First-principles data

initially clean AlN(10-10) with 4.3 nm⁻² of N replaced, each by 3 Cl, cell area 0.93 nm²; r2SCAN+rVV10 (remark: a rebuilt layer, which a real surface needn't reach); initial mean Bader charge on lifted surface Al with 3 bonds to added Cl 2.47 e; average Bader charge after modification on lifted surface Al bonded to 3 added Cl 2.47 e
(111)-oriented CoSi2 with a bare surface ending in the atomic planes Si, Co, Si, surface Si atom (bonded to 3 Co, and to N of the adsorbate; 0.1 Å above the adsorbate-free surface's top heavy atom) beside intact adsorbed SiH3(NEt2), coverage = 0.91/nm2; r2SCAN+rVV10 (remark: at best metastable, as a reacted form is lower); min. Si-Co bond distance 2.29 Å; largest bonded Si–Co distance 2.32 Å; Si(surface)-N(adsorbate) bond distance 2.07 Å
amorphous InGaZnO4 quenched at 270 K/ps, In atom (bonded to 5 O; 2.60 Å from the defect) at an O vacancy (charge +2; the missing O was bonded to 2 In and 2 Zn; nearest metals Zn at 1.6 Å, Zn at 1.9 Å, In at 2.5 Å, In at 2.6 Å and Ga at 3.0 Å); DFT-r2SCAN (remark: not checked against measurements; a learned potential made the glass; includes a lasting rearrangement of the glass; without the cell's charged background, about 0.2 eV higher per unit of positive charge; with the core hole its sign may differ); In 1s binding energy shift without final-state effects, relative to the In average in the defect-free film 0.14 eV; defect-induced initial-state shift in the In 1s binding energy of the same atom -0.03 eV
β-Si3N4(0001) with surface densities of 6.0 NH2/nm² and 6.0 NH/nm², etch step (*N)SiF3 + H2O(g) + H2O(g) → *NH + H2O(g) + SiF3(OH)(g) (H2O breaking the last Si-N back bond, with a second H2O as the proton's relay; once the site has reacted with 2 HF; the site also has a dative bond), cell area 1.50 nm²; ωB97M-V//r2SCAN+rVV10 with a CCSD(T) cluster correction (remark: r2SCAN+rVV10 missed its lab check on barriers; a higher saddle may lie on the way; other bonds change too; the reference surface relaxed to a lower form); activation barrier relative to the adsorbed state 1.27 eV; transition-state energy vs. reactants at infinite separation 0.21 eV
InAl7N8 in Cm, Si_Al, ordered alloy, Wyckoff position 4b, coordinated by 4 N at an average distance of 1.89 Å; DD-RSH-CAM + a hydrogenic model with r2SCAN's band mass (remark: this method missed its lab check); (+1/0) thermodynamic transition level above the valence band edge 5.17 eV; donor ionization energy (+1/0) 0.05 eV
gas-phase reaction Cr(dmamp)3 → Cr(dmamp)2 + dmamp, dmamp: 1-dimethylamino-2-methyl-2-propoxo; r2SCAN-D4//PBE0-D3(BJ) (remark: not checked against measurements); bond dissociation enthalpy (BDE) at 298 K 277.6 kJ mol⁻¹
gaseous InMe3(SMe2), name: (dimethyl sulfide)trimethylindium; r2SCAN-D4//ωB97X-D3(BJ) (remark: not checked against measurements; the ion is at best metastable; a dipole-bound anion wouldn't show in this basis); adiabatic electron affinity (AEA) with the anion as a loose complex of fragments 0.01 eV
gas-phase reaction Mo((CH3)3CN)2(N(CH3)2)2 → MoH((CH3)3CN)2(N(CH3)2) + CH3NCH2; optB88-vdW//PBE0-D3(BJ) (remark: the same calculation in ωB97M-V missed its lab check on main-group barriers); enthalpy barrier at 298 K for one step 178.4 kJ mol⁻¹
molybdenum in Im-3m, free-standing 0.63 nm thick (100) film, 4 ML thick; PBEsol on rescaled r2SCAN geometries (remark: not checked against measurements); per-atom excess energy E_exc vs. bulk (0 K) 1.090 eV/atom; surface excess energy based on nominal area at 0 K 3.57 J m⁻²
gaseous AlMe2(nPr), name: dimethyl(propyl)aluminium; ωB97M-V//ωB97X-D3(BJ) (remark: the ion is at best metastable); RMS orbital radius of the additional electron in the relaxed negative ion 2.6 Å
gas-phase dissociation SiEt(NMe2)⁻ → SiEt + NMe2⁻; ωB97M-V//ωB97X-D3(BJ) (remark: not checked against measurements; more diffuse functions might bind the anion more; the ion is at best metastable); E_diss at 0 K 3.40 eV
hafnium disilicide in Cmcm, 0.2 at.% Si-rich; r2SCAN + transition-state theory with r2SCAN vibrations (remark: this method missed its lab check on diffusion in compounds; a lower path may exist); Arrhenius activation energy of the a-axis net-transport diffusion coefficient (not the tracer one) of Hf at 300 °C 3.72 eV; log10 of the mass-transport (non-tracer) diffusion coefficient of Hf along the a axis in cm²/s at 100 °C -52.0; log10 of the mass-transport (non-tracer) diffusion coefficient of Hf along the a axis in cm²/s at 300 °C -34.4; log10 of the mass-transport (non-tracer) diffusion coefficient of Hf along the a axis in cm²/s at 400 °C -29.6; D0 of Hf along the a axis for net transport (not tracer diffusion) 0.02 cm²/s; activation volume ΔV* of the net-transport diffusion coefficient of Hf along a (not the tracer coefficient) 1.18 atomic volumes
hydroxylated α-Al2O3 (0001) facet with bridge-bonded OH at a surface concentration of 15.3/nm², surface Al atom (bonded to 5 O, and to N of the adsorbate; 1.2 Å below the adsorbate-free surface's top heavy atom) beside the adsorbed product of the step OH* + aniline → NHPh* + H2O, coverage = 0.73/nm2; r2SCAN ΔSCF on r2SCAN+rVV10 geometries (remark: the product may have lower forms); EB(Al 2p3/2) − EB(substrate Al 2p3/2) 0.19 eV; initial-state part of BE(Al 2p3/2) − BE(substrate Al 2p3/2) 0.20 eV; Al 2p3/2 core-level shift from the substrate line (final-state part only) -0.01 eV
GaN(0001) with 75% of the surface Ga atoms bearing OH and 25% bearing H2O, aniline adsorbed, supercell area of 1.05 nm²; r2SCAN+rVV10 (remark: not checked against measurements; the polar slab has an unscreened field; the slab has a lower form); adsorption energy for molecular (undissociated) adsorption, negative if favorable -0.75 eV
monoclinic gallium sesquioxide, As_O, on O bonded to 3 Ga at 1.91 Å on average, magnetization 1 μB per cell at charge 0 and 0 μB per cell at charge -1; DFT-HSE06 (remark: one charge is never the lowest (negative U); the host also self-traps holes; such energies were too low in their lab check); vertical emission energy for radiative capture of a hole by the defect in charge state -1 1.87 eV; E_abs for hole photoemission to the valence band from q = 0 (vertical) 3.99 eV
amorphous HfO2 with 6.7 F per nm², band of the Hf-F stretch of F bonded to Hf (mixed with the antisymmetric Hf-O stretch of O bonded to three Hf; one mode per cell), 1.2 nm² cell; rev-vdW-DF2 (remark: not checked against measurements; one small patch, and a learned potential made the glass); surface-normal component of the infrared intensity per cell 140 km/mol
gaseous SO2Cl2, name: sulfuryl chloride; ωB97M-V//ωB97X-D3(BJ); EA (adiabatic) 2.74 eV
fragmentation of gaseous Si2H5 into SiH2 and SiH3⁻ upon electron capture; ωB97M-V//ωB97X-D3(BJ) (remark: not checked against measurements); thermochemical threshold at 0 K 0.86 eV
gaseous ZrF4(PH3)⁺, doublet, in loosely held pieces, cation of: tetrafluoro(phosphine)zirconium; ωB97X-D3(BJ); distance between the closest pair of zirconium and fluorine atoms 1.876 Å; Zr-P internuclear distance 4.290 Å
4H-carborundum in P6_3mc, O_i-B_C complex, 4H polytype, charge state -1, point group Cs; DFT-r2SCAN; oxygen–boron bond distance in the defect center 1.432 Å; total spin magnetic moment 0 μ_B
one N atom replacing one O atom in amorphous In-Ga-Zn oxide (In:Ga:Zn atomic ratio 1:2:1), O position, pre-defect bond distances (Å): 1.88 (Ga), 2.03 (Zn), 2.12 (Zn), 2.32 (In); DFT-HSE06 (remark: a learned potential made the glass; not checked against measurements, and a related check on crystals missed; one site in one model); (+1/-1) thermodynamic transition level above the valence band edge 1.33 eV
gas-phase reaction SeH(vinyl) → Se + C2H4; CCSD(T)//PBE0-D3(BJ) (remark: not checked against measurements; the products need a change of spin); one-step enthalpic barrier at 298 K 175.9 kJ mol⁻¹
clean NiSi(010) (Pnma setting, b the shortest axis), N atom (bonded to N, and to Ni of the surface) of intact adsorbed N2, coverage = 0.89/nm2; PBEsol ΔSCF on r2SCAN+rVV10 geometries (remark: its lab check passed, but had no case like this; the thin slab distorts; the surface is metastable, as it has a lower form); N 1s core-level binding energy relative to EF (calibrated against one experimental peak) 400.64 eV
*Al(CH3CH(CH2)CH3)2Cl → *Al(CH3CH(CH2)CH3)2 + *Cl on Al3Sc(111) (Al/Sc termination); optB88-vdW//rev-vdW-DF2 (remark: this method puts whole depositions too far uphill); reaction energy with each species adsorbed separately -0.05 eV